With rev-vdW-DF2, we obtain for a sheet of NbWReS6 (Cm) (1 layer) a computed smallest direct gap of 1.442 eV.
With LDA, we obtain for the (101̄0) surface plane of CdS (P6₃/mmc, no. 194) (film 9.9 angstroms in thickness) a computed smallest direct gap of 0.629 eV. In experiments on bulk CdS (hexagonal, P63mc), the band gap is 2.42 eV.
Calculations on GeBi₂Te₄ (R3̄m, no. 166) with rVV10 yield a computed smallest direct gap of 0.500 eV. Experiment gives GeBi2Te4 (R-3m) a band gap of 0.19 eV (trigonal).
Calculations on the (010) surface plane of ScGaAlN₃ (Imm2, no. 44) (film 6.6 angstroms in thickness) with HSEsol yield a computed smallest direct gap of 3.034 eV.